DFT results

beta-SiC, pair made of interstitial H and an Al dopant on a Si site, 3C polytype, charge 0, Cs symmetry, local vibrational mode: the 2nd highest of 3, a bend or wag of H across its bond to C
functional: PBEsol at r²SCAN's lattice
vibrational frequency in the harmonic approximation: 1436 cm-1

bare Ru(0001), band of the symmetric Ru-O stretch of O bonded to three Ru (one mode per cell) at the reacting site after the step OMe* → O* + CH3* (earlier: OMe is adsorbed alone), 1.0 nm² cell
functional: r²SCAN+rVV10
remark: such values missed their lab check in r2SCAN+rVV10; the product may have lower forms
vibrational frequency in the harmonic approximation: 520 cm-1
harmonic frequency with H replaced by D: 520 cm-1

β-Si₃N₄(0001) covered with NH₂ (6.0 nm⁻²) and NH (6.0 nm⁻²), band of the antisymmetric N-H stretch of weakly hydrogen-bonded NH2 bonded to Si (one mode per cell) at the reacting site after the step N-HfCl3* + N2H4 → N-HfCl2(NHNH2)* + HCl (earlier: HfCl4 binds at N-H and loses Cl as HCl), 1.5 nm² per periodic cell
functional: PBEsol
remark: such values missed their lab check in r2SCAN+rVV10; the product may have lower forms
vibrational frequency in the harmonic approximation: 3482 cm-1

cubic Y₂O₃ in Ia3̄, pair made of interstitial H and a Ge dopant on an Y site, charge 0, C1 symmetry, local vibrational mode: the 3rd highest of 3, a bend or wag of H across its bond to O
functional: RPBE at r²SCAN's lattice
vibrational frequency in the harmonic approximation: 701 cm-1

a-InGaZnO₄ with 6.9 surface OH sites per nm², band of the bend of OH bonded to Ga (one mode per cell) at the reacting site before the step O-H* + O-Si(SiCl3)Cl2* → (O)2Si(SiCl3)Cl* + HCl (earlier: Si2Cl6 binds at O-H and loses Cl as HCl; SiCl3 = trichlorosilyl), 1.2 nm² per periodic cell
functional: r²SCAN+rVV10
remark: such values missed their lab check in r2SCAN+rVV10; one small patch, and a learned potential made the glass
vibrational frequency in the harmonic approximation: 864 cm-1

otherwise H-covered Si(001)-2×1, band of the antisymmetric Si-C stretch of C bonded to four Si (mixed with the rock of SiH3 bonded to C; the higher in wavenumber of 2 such; 2 modes per cell) at the reacting site after the step Si2H6(g) → SiH3* + SiH3* (at the two atoms of one dimer (bare Si and bare C)), 2.4 nm² cell
functional: PBEsol
remark: the product may have lower forms
intensity-weighted mean harmonic frequency: 691 cm-1

bixbyite In₂O₃, pair made of a N dopant on an O site and a N dopant on an O site, charge +3, C2 symmetry, local vibrational mode: the only one, mainly a stretch of N-N
functional: PBEsol at r²SCAN's lattice
remark: its lab check passed, but had no case like this
vibrational frequency in the harmonic approximation: 1779 cm-1

wurtzite GaN, pair made of a Mn dopant on a Ga site and a B dopant on a Ga site, charge +2, Cs symmetry, local vibrational mode: the 3rd highest of 8 found about its light atoms, mostly of atoms other than the defect's B
functional: HSE06 at r²SCAN's lattice
vibrational frequency in the harmonic approximation: 807 cm-1

diamond C(111):H surface (one H per top-layer C), band of the antisymmetric deformation of CH3 bonded to N (mixed with the umbrella of CH3 bonded to N; 12 modes per cell) at the reacting site after the step C-H* + Hf(NMe2)4 → C-Hf(NMe2)3* + HNMe2, 0.9 nm² per periodic cell
functional: r²SCAN+rVV10
remark: the product may have lower forms
intensity-weighted mean harmonic frequency: 1473 cm-1
harmonic frequency with H replaced by D: 1061 cm-1

α-cristobalite SiO2(101) with 4.9 single silanols per nm², band of the rock of CH3 bonded to N (mixed with the antisymmetric deformation of CH3 bonded to N; the highest in wavenumber of 3 such; 3 modes per cell) at the reacting site after the step Zn-O-H* + Hf(NMe2)4 → Zn-O-Hf(NMe2)3* + HNMe2 (earlier: ZnMe2 binds at O-H and loses Me as CH4, then H2O replaces the grafted group's Me with OH, releasing CH4), 1.6 nm² cell
functional: PBEsol
remark: such values missed their lab check in r2SCAN+rVV10; the product may have lower forms
intensity-weighted mean harmonic frequency: 1231 cm-1

hydroxylated alpha-Al₂O₃ (0001) carrying 15.3 × 10¹⁴ bridging OH/cm², band of the symmetric Si-C stretch of CH3 bonded to Si (one mode per cell) at the reacting site before the step O-SiMe3* + TiCl4 → O-TiCl3* + SiMe3Cl (earlier: SiMe3(NMe2) binds at O-H and loses NMe2 as HNMe2), 1.4 nm² per periodic cell
functional: r²SCAN+rVV10
remark: such values missed their lab check in r2SCAN+rVV10
vibrational frequency in the harmonic approximation: 639 cm-1

bare AlN(10-10), band of the antisymmetric N-C stretch of CH3 bonded to N (mixed with the rock of CH3 bonded to N; the 2nd highest in wavenumber of 3 such; one mode per cell) at the reacting site after the step Hf(NMe2)4 → Hf(NMe2)3* + NMe2*, 0.9 nm² cell
functional: r²SCAN+rVV10
remark: the product may have lower forms
vibrational frequency in the harmonic approximation: 1138 cm-1